Calculated properties

At the rev-vdW-DF2 level, Rh(MeCp)(chd) adsorbed on Rh(111) precovered with 5.7 NH per nm² (1.57 nm² cell, chd: 1,3-cyclohexadiene) shows a net adsorbate charge (Bader partitioning of the electron density) of 0.01 e, a change in work function due to adsorption of -0.14 eV and a highest harmonic wavenumber of the adsorbate of 3137 cm^-1.
According to GGA-PBEsol, layer-ordered Y-substituted AlN (layered hexagonal, no buckling allowed, 25 cation% Y in total, all in alternate basal planes) (unstrained Al₃₆Y₁₂N₄₈ supercell) (remark: the same calculation in HSE06 missed its lab check) has a calculated energy gap (counting any defect levels) of 1.71 eV.
At the RPBE at r2SCAN's lattice level, Si substituting for Al adjacent to the H interstitial (Si_Al–Hᵢ) in theta-Al₂O₃ (charge 0, C1 symmetry, local vibrational mode: the 2nd highest of 3) shows a harmonic wavenumber of 1717 cm^-1.
According to r²SCAN, Au on Zn's site in zinc-blende ZnSe in F-43m (in its lowest form at each charge) (remark: one charge would lose its carrier to a band; not checked against measurements) has an E(+/0) - E_VBM of 0.00 eV, a dε(+1/0)/dP, referenced to the VBM of -9 meV/GPa and a shift per unit pressure of the (+1/0) trap depth measured from the conduction band edge, EC − ET of 75 meV/GPa.
At the PBEsol on r2SCAN geometries level, Bi substituting for Ni (Bi_Ni) in Ni₃Si in Pm3̄m (remark: not checked against measurements) shows a dissolution energy of Bi with elemental bulk Bi and Ni as reference states of 4.03 eV.
According to HSE06 ΔSCF on r2SCAN+rVV10 geometries, an N atom (in C9H17N2Zr; bonded to 2 C and Zr, and to Ge of the surface) of the adsorbed product of the step ZrCp(NMe2)3 → Zr(C5H5)(NMe2)2* + NMe2* on pristine p(2×2)-reconstructed Ge(100) with buckled dimers (θ = 0.78 nm⁻²) (remark: not checked against measurements; the product may have lower forms) has a shift in N 1s binding energy from N bonded to 2 C and Zr in gas-phase ZrCp(NMe2)3 (mean over 3 atoms) of 1.01 eV.
According to r²SCAN, an O atom (bonded to 1 In, 1 Ga and 2 Zn; 2.95 Å from the defect) at an O vacancy holding one H (charge +1; as H on metal; the missing O was bonded to 1 In, 1 Ga and 2 Zn; nearest metals Ga at 1.8 Å, Zn at 2.0 Å, In at 2.5 Å, Zn at 2.6 Å and Ga at 3.2 Å) in amorphous multicomponent oxide with In, Ga and Zn cations in a mole ratio of 1:1:4 (remark: not checked against measurements; a learned potential made the glass; without the cell's charged background, about 0.2 eV higher per unit of positive charge; with the core hole its sign may differ) has an O 1s binding energy shift without final-state effects, relative to the O average in the defect-free film of 0.43 eV and a ΔEB(O 1s, initial state) with respect to the same site in the defect-free cell of 0.13 eV.
According to HSE06 on r2SCAN geometries, an O atom (bonded to 1 In and 3 Zn at 2.00 to 2.11 Å) in amorphous multicomponent oxide with In, Ga and Zn cations in a mole ratio of 5:1:6 (defect-free, melt-quenched sample 5) (remark: such values missed their lab check; a learned potential made the glass) has an oxygen-17 quadrupolar coupling C_Q of 1.17 MHz.
According to r²SCAN, polar orthorhombic (Pca21) ZrO2 with Sr on 6.25% of the cation sites and W on 6.25% of the cation sites (stress-free, one quasi-random Zr28Sr2W2O64 cell) (remark: not checked against measurements) has a direction-averaged optical permittivity of 5.06.
At the r2SCAN molecular dynamics level, the gallium recoil atom in GaSb in F4̄3m (144-atom simulation box at 0 K, 4 bonded Sb neighbours, knock-on along [-1 -0.72 0.65] at 11° to the direction towards one of them, Sb atom 2.6 Å forward along the recoil axis and 0.5 Å off it) (remark: not checked against measurements; the pseudopotentials are a few % off in the closest collision) shows a threshold displacement energy for any permanent damage of 15.0 eV and a TDE for Frenkel pair production (PKA or any other atom) of 15.0 eV.
According to transition-state theory on PBEsol with r2SCAN+rVV10's prefactor, an isolated Fe adatom on the bare AlN(101̄0) surface (remark: the same calculation in r2SCAN+rVV10 missed its lab check on barriers) has a hopping rate per path in the second easiest direction at 25 °C of 8.8e-13 s⁻¹, a hopping rate per path in the second easiest direction at 100 °C of 8.6e-08 s⁻¹, a hopping rate per path in the second easiest direction at 250 °C of 0.043 s⁻¹ and a hopping rate per path in the second easiest direction at 400 °C of 61 s⁻¹.
According to PBEsol on HSE06 geometries, Al substituting for Hf adjacent to the H interstitial (Al_Hf–Hᵢ) in ZrHfO₄ in Pc (polar orthorhombic phase, Hf and Zr in alternate (001) planes, charge -1, spin 1/2, about C1 symmetry, nucleus: Zr with 7 O at 2.06 to 2.48 Å, with the most spin) (remark: hardly checked against measurements for such a metal; this charge is never the stable one; the orbital term is left out, and may be large; the isotropic part lacks core polarization) has an anisotropic component (A∥ − A_iso)/2 of the ⁹¹Zr hyperfine tensor of -13.7 MHz.
According to G0W0@ωB97X-D3(BJ)//ωB97X-D3(BJ), gaseous GeCl3(NiPr2) (name: trichloro(diisopropylamino)germane) has a binding energy of the occupied level numbered 1 from the HOMO, degenerate sets counted once of 9.0 eV, a binding energy of the occupied level numbered 2 from the HOMO, degenerate sets counted once of 11.4 eV, a binding energy of the occupied level numbered 3 from the HOMO, degenerate sets counted once of 11.6 eV, a binding energy of the occupied level numbered 4 from the HOMO, degenerate sets counted once of 11.8 eV, a binding energy of the occupied level numbered 5 from the HOMO, degenerate sets counted once of 12.1 eV and a binding energy of the occupied level numbered 6 from the HOMO, degenerate sets counted once of 12.4 eV.
According to PBEsol ΔSCF on r2SCAN+rVV10 geometries, a surface N atom (bonded to 2 Si, and to Ta of the adsorbate; 0.2 Å below the adsorbate-free surface's top heavy atom) beside intact adsorbed TaCl5 on pristine (0001) facet of β-phase Si₃N₄ (θ = 0.67 nm⁻²) (remark: its lab check passed, but had no case like this; the surface is metastable, as it has a lower form; partly dissociated, with a bond stretched by over 18%; less sure, as electrons probably drifted into a level that the hole pulls down) has a N 1s core-level binding energy (CLBE, from the surface's pre-adsorption vacuum level, aligned to one measured peak) of 403.62 eV and a ΔEB(N 1s) relative to the substrate line of 0.80 eV.
At the one-shot HSE06 on r2SCAN+rVV10 orbitals and geometries level, a free-standing Hf₀.₅Zr₀.₅O₂ slab (parent phase: tetragonal P42/nmc, orientation: (101), cation layers: 6) (hkl in the 3.6 × 3.6 × 5.2 Å setting, alternating-plane Hf/Zr ordering, unpassivated, 2 Ga-substituted Hf sites and 1 O vacancy per 45 Å² cell, dopants in the first cation layer from the surface) (remark: not checked against measurements; the doped film is only metastable) shows a dopant solution energy per Ga atom, β-Ga₂O₃ consumed and monoclinic HfO₂ released of 0.123 eV per Ga.
At the r2SCAN+rVV10 with HSE06 band edges level, Sn substituting for Se (Sn_Se) in ZnMgSe₂ in P4̄m2 (ordered alloy) (remark: an unsure finite-size correction; the host's gap may be too narrow) shows an E(3+/+) - E_VBM of 0.84 eV and an E_CBM - E(3+/+) of 2.10 eV.
At the r2SCAN on HSE06 geometries level, Mo on Ga's site in wurtzite GaN in P63mc (charge +1, spin 1, about C3v symmetry) shows a N↑ − N↓ summed over all Ga atoms of 0.16 electrons, a N↑ − N↓ summed over all Mo atoms of 1.52 electrons and a N↑ − N↓ summed over all N atoms of 0.32 electrons.
At the LDA level, a bilayer of GaSe-type GaInS2 (S-Ga-In-S from the bottom) on GaSe-type GaInS2 (S-In-Ga-S from the bottom) midway between AbbA BccB and AbbA CaaC stacking (stacking sequence read from the bottom up, capital letters denote anions) (remark: not checked against measurements) shows a stacking energy relative to AbbA BccB of 18.12 meV per unit cell and a distance from the top atomic plane of the lower layer to the bottom atomic plane of the upper layer of 3.075 angstrom.
At the PW6B95-D3(BJ)//ωB97X-D3(BJ) level, the homogeneous gas reaction in which RhCl₃ oxidatively adds H₂S to afford RhH(SH)Cl₃ (remark: the same calculation in ωB97M-V missed its lab check on transition metals' reaction enthalpies; a ground state's spin is unsure; a species has a lower, rearranged form) shows an enthalpy of reaction at 298 K of -3.6 kJ/mol.
According to ωB97M-V//ωB97X-D3(BJ), gaseous Cr(CO)4(NH3)⁺ (cation of: amminetetracarbonylchromium) (remark: a ground state's spin is unsure) has a multiplicity of the most stable spin state of 4.
According to HSE, Zn on Al's site near the interface of amorphous Al2O3 on amorphous In3GaZn2O8 (0.3 Å into the amorphous In3GaZn2O8 from interface 1, at a site bonded to 5 O) (remark: one site in one model; this method missed its lab check) has an isotropic part of the 17O hyperfine tensor at the atom with the largest spin, charge state 0 of -53.5 MHz.
At the r2SCAN+rVV10 with PBEsol's Born charges and ε∞ level, a (001) superlattice of perovskite SrTiO3 and SrZrO3 (1 and 3 cation planes in turn, stress-free, space group Pc, pseudocubic axes a ≤ b, single domain at 0 K and fixed strain) (remark: not checked against measurements; the cell is polar, so this may be a frozen ferroelectric's response; omits the quantum motion that keeps real SrTiO3 non-polar) shows an average static permittivity ⟨εs⟩ of 37.2, a static dielectric constant perpendicular to the layers of 42.2, an εa(0) of 34.7, a static permittivity εb of 34.7 and a static relative permittivity along the c axis of 42.2.
According to optB86b-vdW on r2SCAN geometries, Li substituting for Ni (Li_Ni) in Al₃Ni₂ in P3̄m1 (remark: not checked against measurements) has a dissolution energy of Li with elemental bulk Li and Ni as reference states of 1.56 eV.
According to LAK on r2SCAN geometries, an O atom (bonded to 2 In and 2 Ga; 3.58 Å from the defect) at an O vacancy holding two H (charge +2; as one H on metal and a hydroxyl; the missing O was bonded to 4 In; nearest metals In at 2.1 Å, In at 2.2 Å, In at 2.5 Å, In at 2.6 Å and Ga at 3.6 Å) in amorphous In-Ga oxide (In:Ga = 2:1) (remark: such values missed their lab check; a learned potential made the glass) has an oxygen-17 quadrupolar coupling C_Q of -2.94 MHz.